Calculated properties

Calculations on InAl<sub>2</sub>N<sub>3</sub> [P3m1] (uniaxially strained by +3% along [0001], zero transverse strain) with PBEsol+D3(BJ) yield a strain energy per atom of 12.26 meV per atom and a uniaxial stress (tension positive) of 10.68 GPa.
With r2SCAN+D3(BJ), we obtain for 3R-MoSSe [R3m] (+1.5% biaxial strain in the (0001) plane, other dimensions held) a strain energy per atom of 6.438 meV per atom and an average in-plane stress (σ<sub>xx</sub> + σ<sub>yy</sub>)/2 (tensile > 0) of 3.720 GPa.
Calculations on Al<sub>4</sub>NP<sub>2</sub>Sb [P-4m2] (+0.8% (110) biaxial strain) with PBEsol yield a strain energy per atom of 1.079 meV per atom and an average in-plane stress (σ<sub>xx</sub> + σ<sub>yy</sub>)/2 (tensile > 0) of 1.115 GPa.
Calculations on K2Te [Fm-3m] (+1.5% uniaxial strain along [001]) with PBEsol yield a strain energy per atom of 0.568 meV per atom and a uniaxial stress (tension positive) of 0.285 GPa.
Calculations on NaRb2TlF6 [R-3] (-2.25% biaxial strain in the (0001) plane, other dimensions held) with PET-OMAD-S (machine-learned potential) yield a strain energy per atom of 4.922 meV per atom and an average in-plane stress (σ<sub>xx</sub> + σ<sub>yy</sub>)/2 (tensile > 0) of -2.165 GPa.
With PBEsol, we obtain for scandium tantalate [C2/c] (-2.4% (001) biaxial strain) a strain energy per atom of 10.53 meV per atom and an average in-plane stress (σ<sub>xx</sub> + σ<sub>yy</sub>)/2 (tensile > 0) of -6.707 GPa.
With r2SCAN, we obtain for β-gallium(III) oxide [C2/m] (+1.2% (100) biaxial strain) a strain energy per atom of 2.356 meV per atom and an average in-plane stress (σ<sub>xx</sub> + σ<sub>yy</sub>)/2 (tensile > 0) of 2.976 GPa.
Calculations on ZrRu<sub>2</sub>Si [Fm-3m] (uniaxially strained by -3% along [001], zero transverse strain) with PBEsol yield a strain energy per atom of 18.74 meV per atom and a uniaxial stress (tension positive) of -14.25 GPa.
With r2SCAN, we obtain for Be<sub>2</sub>Zn<sub>3</sub>Se<sub>4</sub>Te [R3m] (-3% (11-20) biaxial strain) a strain energy per atom of 16.93 meV per atom and an average in-plane stress (σ<sub>xx</sub> + σ<sub>yy</sub>)/2 (tensile > 0) of -4.263 GPa.
Calculations on RuPd<sub>5</sub> [P-62m] (uniaxially strained by -1.5% along [11-20]) with PBEsol yield a strain energy per atom of 2.286 meV per atom and a uniaxial stress (tension positive) of -3.374 GPa.
Calculations on rock-salt zinc oxide (strained +1.8% in shear between [110] and [001]) with PBEsol yield a strain energy per atom of 0.825 meV per atom and a shearing stress of 1.520 GPa.
Calculations on MgB<sub>2</sub>GeN<sub>4</sub> [I-42m] (uniaxially strained by +2.4% along [100], zero transverse strain) with r2SCAN yield a strain energy per atom of 5.542 meV per atom and a uniaxial stress (tension positive) of 8.652 GPa.
With PBEsol, we obtain for LaAuSe<sub>2</sub> [Pnnm] ((010)-plane biaxial strain: -4.5%, cell clamped out of plane) a strain energy per atom of 34.18 meV per atom and an average in-plane stress (σ<sub>xx</sub> + σ<sub>yy</sub>)/2 (tensile > 0) of -4.936 GPa.
Calculations on ordered AlP<sub>0.5</sub>Sb<sub>0.5</sub> [Pmc2<sub>1</sub>] (uniaxially strained by +2.4% along [001]) with LDA yield a strain energy per atom of 5.408 meV per atom and a uniaxial stress (tension positive) of 3.011 GPa.
With PBEsol, we obtain for In<sub>4</sub>NSbPAs [Cm] (uniaxially strained by +0.75% along [010]) a strain energy per atom of 0.166 meV per atom and a uniaxial stress (tension positive) of 0.371 GPa.
Calculations on 2H-YCuO<sub>2</sub> [P6<sub>3</sub>/mmc] (-1% (0001) biaxial strain) with AM05 yield a strain energy per atom of 1.742 meV per atom and an average in-plane stress (σ<sub>xx</sub> + σ<sub>yy</sub>)/2 (tensile > 0) of -1.883 GPa.
With r2SCAN, we obtain for RbPBr<sub>6</sub> [C2/m] (+3% (001) biaxial strain) a strain energy per atom of 2.256 meV per atom and an average in-plane stress (σ<sub>xx</sub> + σ<sub>yy</sub>)/2 (tensile > 0) of 0.313 GPa.
Calculations on AlB<sub>2</sub>P<sub>3</sub> [P3m1] (uniaxially strained by -1.5% along [0001]) with OFR2 yield a strain energy per atom of 3.237 meV per atom and a uniaxial stress (tension positive) of -4.643 GPa.
With PET-OMat-S (machine-learned potential), we obtain for Cu3Au-type MnPt<sub>3</sub> (-0.8% (110) biaxial strain) a strain energy per atom of 1.901 meV per atom and an average in-plane stress (σ<sub>xx</sub> + σ<sub>yy</sub>)/2 (tensile > 0) of -2.543 GPa.
Calculations on ordered Mg<sub>0.5</sub>Zn<sub>0.5</sub>O [P-4m2] (uniaxially strained by +2% along [001]) with rigid-ion Morse (force field) yield a strain energy per atom of 0.607 meV per atom and a uniaxial stress (tension positive) of 0.870 GPa.
Calculations on Mg2HgZn2Se5 [R3m] (+1% uniaxial strain along [11-20]) with PBEsol yield a strain energy per atom of 0.401 meV per atom and a uniaxial stress (tension positive) of 0.512 GPa.
With PET-OMAD-S (machine-learned potential), we obtain for delafossite silver aluminate [R-3m] (uniaxially strained by -2.25% along [1-100], zero transverse strain) a strain energy per atom of 5.499 meV per atom and a uniaxial stress (tension positive) of -7.244 GPa.
With PET-OMAD-S (machine-learned potential), we obtain for InAl5As3Sb3 [P3m1] (-1% biaxial strain in the (11-20) plane) a strain energy per atom of 1.877 meV per atom and an average in-plane stress (σ<sub>xx</sub> + σ<sub>yy</sub>)/2 (tensile > 0) of -1.130 GPa.
Calculations on kesterite Cu2ZnGeS4 [I-4] (+3% biaxial strain in the (110) plane) with r2SCAN yield a strain energy per atom of 15.80 meV per atom and an average in-plane stress (σ<sub>xx</sub> + σ<sub>yy</sub>)/2 (tensile > 0) of 4.420 GPa.